We ran RPBE on cubic InAs [F-43m] (stretched equally in all directions within (100), thickness unconstrained) and found that its average in-plane true stress at 0.8% biaxial strain is 0.51 GPa, its average in-plane true stress at 2% biaxial strain is 1.24 GPa, its average in-plane true stress at 4% biaxial strain is 2.31 GPa, its average in-plane true stress at 6% biaxial strain is 3.26 GPa, its average in-plane true stress at 8% biaxial strain is 4.09 GPa and its average in-plane true stress at 10% biaxial strain is 4.78 GPa.

When an In atom (neighbours O at 2.06, 2.08, 2.15, 2.18 and 2.23 Å; nearest metal Ga at 3.06 Å; 2.29 Å from the defect) at an O vacancy (charge +2; the missing O was bonded to 1 In and 2 Ga; nearest metals Ga at 2.1 Å, In at 2.3 Å, Ga at 3.1 Å, Ga at 3.5 Å and In at 3.6 Å) in a-InGaO (In:Ga = 1:5) is calculated with r²SCAN (remark: such values missed their lab check, which had only other elements; a learned potential made the glass), the C_Q(¹¹⁵In) is 191 MHz and the electric field gradient asymmetry parameter is 0.67.

When a Hf–Zr defect pair (Hf_Al–Zr_Al) in corundum (Al2O3) (ground-state configuration in each charge state) is calculated with HSE (remark: the supercell may bias an open shell's anisotropy; not checked against measurements), the gradient of formation energy against tensile biaxial strain, (001) plane, charge +1, p-type limit (EF at VBM) is -567 meV/% and the strain coefficient of the formation energy for uniaxial stress along [100], tension positive, charge state q = +1, EF = VBM is -199 meV/%.

We ran HSE06//r2SCAN+rVV10 on m-ZrO2(-111), initially bare, θ(HBr) = 10.5 nm⁻² (1.33 nm² surface cell) (remark: a rebuilt layer, which a real surface needn't reach) and found that its valence band edge of the top half of the slab, referenced to the vacuum level is -6.58 eV and its E_CBM − E_vac for the slab's top half is -3.24 eV.

When gaseous InMe2(OCH2CF3) (name: dimethyl(2,2,2-trifluoroethoxo)indium) is calculated with binary-encounter-Bethe (BEB) theory on G0W0 levels//ωB97X-D3(BJ) (remark: not checked against measurements), the Maxwellian electron-impact ionization rate coefficient at Te = 2 eV is 3.2e-16 m³/s, the Maxwellian electron-impact ionization rate coefficient at Te = 3 eV is 2.8e-15 m³/s, the Maxwellian electron-impact ionization rate coefficient at Te = 5 eV is 2e-14 m³/s and the Maxwellian electron-impact ionization rate coefficient at Te = 10 eV is 1.1e-13 m³/s.

We ran r2SCAN+rVV10 on a Ge dangling bond (backed by two O and one Ge) near the interface of GeO2 on Ge(001) (model 2) (1.1 Å into the amorphous GeO2 from interface 1, total charge 0, reaction: Ge• + HCl → Ge-Cl + H) (remark: one path at one site in one model; the released atom ends up bonded, not free; may include a change elsewhere in the stack; the start is hardly a minimum; not checked against measurements) and found that its IS energy referenced to the separated reactants, neutral dangling bond and gas-phase HCl is 0.11 eV.

We ran finite-field PBEsol on those unreacted O-H bonds that were held in place (2 per cell) around the step B-O-H* + HfCl4 → B-O-HfCl3* + HCl (earlier: BCl3 binds at O-H and loses Cl as HCl, then H2O replaces the grafted group's Cl with OH, releasing HCl (twice)) on α-cristobalite SiO2(101) surface with 4.9 single silanol groups per nm² (cell area 1.6 nm²) (remark: not checked against measurements; the product may have lower forms; each bond is taken as a local mode) and found that its combined infrared band strength of their stretches following the step, for polarisation normal to the surface is 29 km/mol.

We ran PBEsol on r2SCAN geometries on Sb in solid solution in cubic ZrN [Fm-3m] (rich limits from the elemental reference phases or the onset of spontaneous vacancy formation, neglecting secondary compound phases) (remark: not checked against measurements) and found that its Zr-rich equilibrium activation enthalpy of interstitial diffusion, with its most stable site as the zero of energy is 9.13 eV and its N-rich equilibrium activation enthalpy of interstitial diffusion, with its most stable site as the zero of energy is 11.71 eV.

We ran r2SCAN+rVV10 on an O vacancy near the interface of HfO2/SiO2 on Si0.75Ge0.25(001) strained to Si (1.2 Å into the amorphous SiO2 from interface 1, the upper (001) face of Si0.75Ge0.25 against SiO2, total charge 0, reaction: Si-Si + HF → Si-F + H-Si) (remark: one path at one site in one model; may include a change elsewhere in the stack; not checked against measurements) and found that its barrier for the forward reaction is 0.93 eV, its activation energy for the reverse reaction, Ea,r is 3.21 eV and its total-energy change from initial to final state is -2.28 eV.

We ran r2SCAN+rVV10 on the reaction NH2N(CH3)2(g) → NH2* + N(CH3)2* (dissociative adsorption; NH2 goes to the N rest atom and N(CH3)2 to the Al adatom) at an adatom and the nearest rest atom (bare Al and bare N) on clean AlN(000-1)-2×2 with Al adatoms (1.00 nm² cell) (remark: a state may be no true minimum) and found that its product-state bond length of the newly formed N–N bond is 1.48 Å and its bond distance of the new N-Al bond in the product state is 1.78 Å.

We ran ωB97X-D3(BJ) on an intermediate of the gas-phase ligand exchange AlF3 + Al(N(CH3)2)3 → Al(N(CH3)2)F2 + Al(N(CH3)2)2F (total spin 0, having both the existing and the new bonds) and found that its relative entropy at 298 K and 1 bar (vs. separated reactants) is -169.1 J/(mol K) and its total Hirshfeld charge of the reactant 1 fragment is -0.16 e.

When trigonal SnS2 [P-3m1] (1T, (0001)[2-1-10] shear, other stresses relaxed) is calculated with r2SCAN+rVV10 (remark: this method missed its lab check; the indices depend on the axes' setting, which may be turned 180° about c from the usual one), the ideal shear strength τ_max (first peak of true stress vs. strain) is 0.44 GPa and the normalized ideal shear strength τ_max/G is 0.045.